Calculated properties

At the r²SCAN level, CuZn2Ga in Pmmn shows a magnitude of CQ(Zn) of 9.60 MHz, a highest Zn NQR frequency of 2.88 MHz, a principal EFG component Vzz at the Ga site of 3.03 ×10²¹ V/m², an electric field gradient asymmetry η at the gallium nucleus of 0.19, a magnitude of CQ(Ga) of 12.5 MHz and a highest Ga NQR frequency of 6.30 MHz.
According to r²SCAN, Ca8PdSn2 in C2/m has an unscreened Drude plasma energy of 1.89 eV, a minimum unscreened plasma energy over polarizations of 1.41 eV, a lowest volume plasmon energy Ep of 10.67 eV, a localized surface plasmon resonance quality factor −ε1/ε2 at 633 nm of 0.06, an opaque-surface solar absorptance α_sol of 49 % and a luminous transmittance T_lum for a 10 nm thin film of 34 %.
According to HSE, Cs3Bi2F9 in No. 150 has a computed band gap of 5.84 eV.
At the r2SCAN+rVV10 level, C24H31KN4O16 in No. 2 shows a shortest C–H distance of 1.08 angstrom, a shortest O–H distance of 1.20 angstrom, a shortest O–N distance of 1.23 angstrom, a shortest C–O distance of 1.29 angstrom, a dNN(C–C) of 1.37 angstrom and a shortest K–O distance of 2.69 angstrom.
According to r²SCAN, Y4Pd3Sn in No. 25 has an unscreened Drude plasma energy of 3.31 eV, a minimum unscreened plasma energy over polarizations of 1.87 eV, a lowest volume plasmon energy Ep of 12.04 eV, a localized surface plasmon resonance quality factor −ε1/ε2 at 633 nm of 0.22, an opaque-surface solar absorptance α_sol of 45 % and a luminous transmittance T_lum for a 10 nm thin film of 33 %.
At the r²SCAN level, V2CrRu in No. 225 shows an ε′(633 nm) of 14 and an ε2 at 633 nm of 39.
At the r2SCAN+rVV10 level, Li2Cu2TiTe4 in C2/m shows a N(EF) including spin-orbit coupling of 0.16 per eV per atom.
According to r2SCAN+U+rVV10, PbHgMn2Cl8 in No. 10 has a computed smallest direct gap of 2.52 eV and a computed band gap in the presence of spin-orbit coupling of 2.36 eV.
According to r²SCAN, V2CoAl in I4/mmm has a net magnetization of 0.20 μB/atom.
According to r²SCAN, EuSbO2Br in No. 63 has a me* of 0.66 m₀.
At the r2SCAN+U+rVV10 level, CsTlMnCl4 in No. 11 shows a maximum integrated spin magnetization within an atomic sphere of 4.28 Bohr magnetons.
At the r2SCAN+rVV10 level, Ba2SrSn2As4 in No. 12 shows an ε′(633 nm) of 10 and an ε2 at 633 nm of 10.
At the r²SCAN level, PtAu3 in No. 166 shows an unscreened Drude plasma energy of 7.27 eV, a minimum unscreened plasma energy over polarizations of 6.76 eV, a localized surface plasmon resonance quality factor −ε1/ε2 at 633 nm of 0.65, an opaque-surface solar absorptance α_sol of 28 %, a luminous transmittance T_lum for a 10 nm thin film of 31 % and an average interband ε₂ between 800 and 2500 nm of 28.
At the r2SCAN shifted to the HSE06 gap level, Sr3ZrTi2O9 in No. 12 shows a direct absorption onset at α = 1 μm⁻¹ of 3.89 eV, a computed E_onset − Eg of 0.33 eV, a direct absorption onset at α = 10 μm⁻¹ of 4.45 eV, an α_dir(589 nm) of 0.00 per μm and a theoretical maximum power conversion efficiency of a 0.5 μm thick solar cell from direct absorption of 0.2 %.
According to r²SCAN, RbUSbO6 in No. 74 has a VB1–VB2 splitting of 0.17 eV.
At the r²SCAN level, Y2NiAl4Ge2 in No. 139 shows a bulk resistivity times mean free path along the axis where the product is largest of 72.2 ×10⁻¹⁶ Ω m².